First-principles data

BiAgSr₂ (Fm3̄m), holes by HSE06 + spin-orbit coupling → maximum power factor per unit relaxation time (PF/τ) at 300 K 19 ×10¹⁰ W/(m K² s), maximum power factor per unit relaxation time (PF/τ) at 600 K 56 ×10¹⁰ W/(m K² s), maximum power factor per unit relaxation time (PF/τ) at 900 K 93 ×10¹⁰ W/(m K² s)
SnHgAg₂Se₂S₂ (Fmm2), holes by r2SCAN + spin-orbit coupling (remark: The undoped crystal's own electrons and holes change the coefficient by 10 μV/K or more up to 10¹⁹ per cm³ at 300 K, up to 10²⁰ at 600 K and up to 10²⁰ at 900 K, and the second set's often at heavier doping and lower temperature too. Those values, of which some even have their sign reversed, hang on the gap, and on giving electrons and holes the same relaxation time. r2SCAN usually makes a gap too narrow. HSE06 gives these bands a gap of 0.59 eV) → peak thermoelectric power factor per relaxation time at 300 K for a thermopower magnitude of 100 μV/K or more 12 ×10¹⁰ W/(m K² s)
InGa3N4 (Cm), electrons by r2SCAN + spin-orbit coupling → maximum power factor per unit relaxation time (PF/τ) at 300 K 1.5 ×10¹⁰ W/(m K² s), maximum power factor per unit relaxation time (PF/τ) at 600 K 4.1 ×10¹⁰ W/(m K² s), maximum power factor per unit relaxation time (PF/τ) at 900 K 7.4 ×10¹⁰ W/(m K² s)
HgInPSe (R3m), holes by r2SCAN + spin-orbit coupling (remark: The undoped crystal's own electrons and holes change the coefficient by 10 μV/K or more up to 10¹⁸ per cm³ at 300 K, up to 10¹⁹ at 600 K and up to 10¹⁹ at 900 K, and the second set's often at heavier doping and lower temperature too. Those values, of which some even have their sign reversed, hang on the gap, and on giving electrons and holes the same relaxation time. r2SCAN usually makes a gap too narrow. HSE06 gives these bands a gap of 0.55 eV) → maximum power factor per unit relaxation time (PF/τ) at 300 K 7.4 ×10¹⁰ W/(m K² s), maximum power factor per unit relaxation time (PF/τ) at 600 K 26 ×10¹⁰ W/(m K² s), maximum power factor per unit relaxation time (PF/τ) at 900 K 50 ×10¹⁰ W/(m K² s)
C₁₄H₂₄Ag₂F₄O₄S₄ (P1̄), electrons in the conduction band by HSE06 + spin-orbit coupling (remark: The electrons are so heavy that they may hop rather than move in bands, which the calculation assumes) → maximum power factor per unit relaxation time (PF/τ) at 300 K 4.8 ×10¹⁰ W/(m K² s), maximum power factor per unit relaxation time (PF/τ) at 600 K 4.0 ×10¹⁰ W/(m K² s), maximum power factor per unit relaxation time (PF/τ) at 900 K 3.7 ×10¹⁰ W/(m K² s)
TlSbP₂S₆ (P2₁), electrons in the conduction band by HSE06 + spin-orbit coupling → maximum power factor per unit relaxation time (PF/τ) at 300 K 6.8 ×10¹⁰ W/(m K² s), maximum power factor per unit relaxation time (PF/τ) at 600 K 15 ×10¹⁰ W/(m K² s), maximum power factor per unit relaxation time (PF/τ) at 900 K 18 ×10¹⁰ W/(m K² s)
Al₃LiCs₂F₁₂ (R3̄m), holes by r2SCAN + spin-orbit coupling (remark: The holes are so heavy that they may hop rather than move in bands, which the calculation assumes) → maximum power factor per unit relaxation time (PF/τ) at 300 K 10 ×10¹⁰ W/(m K² s), maximum power factor per unit relaxation time (PF/τ) at 600 K 10 ×10¹⁰ W/(m K² s), maximum power factor per unit relaxation time (PF/τ) at 900 K 9.9 ×10¹⁰ W/(m K² s)
SnHgS (Cmcm), electrons in the conduction band by r2SCAN + spin-orbit coupling (remark: The undoped crystal's own electrons and holes change the coefficient by 10 μV/K or more up to 10²⁰ per cm³ at 300 K, up to 10²¹ at 600 K and up to 10²¹ at 900 K, and the second set's often at heavier doping and lower temperature too. Those values hang on the overlap, and on giving electrons and holes the same relaxation time. r2SCAN can close a real gap. HSE06 gives these bands no gap) → maximum power factor per unit relaxation time (PF/τ) at 300 K 2.8 ×10¹⁰ W/(m K² s), maximum power factor per unit relaxation time (PF/τ) at 600 K 6.9 ×10¹⁰ W/(m K² s), maximum power factor per unit relaxation time (PF/τ) at 900 K 14 ×10¹⁰ W/(m K² s)
PdBa₂F₆ (Cmce), electrons in the conduction band by HSE06 + spin-orbit coupling (remark: The electrons are so heavy that they may hop rather than move in bands, which the calculation assumes) → maximum power factor per unit relaxation time (PF/τ) at 300 K 4.6 ×10¹⁰ W/(m K² s), maximum power factor per unit relaxation time (PF/τ) at 600 K 3.0 ×10¹⁰ W/(m K² s), maximum power factor per unit relaxation time (PF/τ) at 900 K 2.1 ×10¹⁰ W/(m K² s)
antiperovskite AlY₃C, electrons in the conduction band by HSE06 + spin-orbit coupling → maximum power factor per unit relaxation time (PF/τ) at 300 K 3.3 ×10¹⁰ W/(m K² s), maximum power factor per unit relaxation time (PF/τ) at 600 K 12 ×10¹⁰ W/(m K² s), maximum power factor per unit relaxation time (PF/τ) at 900 K 22 ×10¹⁰ W/(m K² s)
SrBaOTe (P4/nmm), electrons in the conduction band by HSE06 + spin-orbit coupling → maximum power factor per unit relaxation time (PF/τ) at 300 K 3.3 ×10¹⁰ W/(m K² s), maximum power factor per unit relaxation time (PF/τ) at 600 K 8.9 ×10¹⁰ W/(m K² s), maximum power factor per unit relaxation time (PF/τ) at 900 K 15 ×10¹⁰ W/(m K² s)
NaC₃H₂O₃N₃·H₂O (P1̄), holes by r2SCAN + spin-orbit coupling (remark: The holes are so heavy that they may hop rather than move in bands, which the calculation assumes) → maximum power factor per unit relaxation time (PF/τ) at 300 K 4.8 ×10¹⁰ W/(m K² s), maximum power factor per unit relaxation time (PF/τ) at 600 K 5.0 ×10¹⁰ W/(m K² s), maximum power factor per unit relaxation time (PF/τ) at 900 K 4.7 ×10¹⁰ W/(m K² s)
Mg(NO₃)₂·2H₂O (P2₁/c), electrons in the conduction band by r2SCAN + spin-orbit coupling → maximum power factor per unit relaxation time (PF/τ) at 300 K 8.5 ×10¹⁰ W/(m K² s), maximum power factor per unit relaxation time (PF/τ) at 600 K 13 ×10¹⁰ W/(m K² s), maximum power factor per unit relaxation time (PF/τ) at 900 K 13 ×10¹⁰ W/(m K² s)
Bi₃O₄F (P2/c), electrons in the conduction band by HSE06 + spin-orbit coupling → maximum power factor per unit relaxation time (PF/τ) at 300 K 5.7 ×10¹⁰ W/(m K² s), maximum power factor per unit relaxation time (PF/τ) at 600 K 14 ×10¹⁰ W/(m K² s), maximum power factor per unit relaxation time (PF/τ) at 900 K 22 ×10¹⁰ W/(m K² s)
Ca₂SrBN₃ (P4/mmm), electrons in the conduction band by HSE06 + spin-orbit coupling → maximum power factor per unit relaxation time (PF/τ) at 300 K 2.6 ×10¹⁰ W/(m K² s), maximum power factor per unit relaxation time (PF/τ) at 600 K 6.9 ×10¹⁰ W/(m K² s), maximum power factor per unit relaxation time (PF/τ) at 900 K 12 ×10¹⁰ W/(m K² s)
AlAgSeS (Cc), holes by HSE06 + spin-orbit coupling → maximum power factor per unit relaxation time (PF/τ) at 300 K 24 ×10¹⁰ W/(m K² s), maximum power factor per unit relaxation time (PF/τ) at 600 K 36 ×10¹⁰ W/(m K² s), maximum power factor per unit relaxation time (PF/τ) at 900 K 38 ×10¹⁰ W/(m K² s)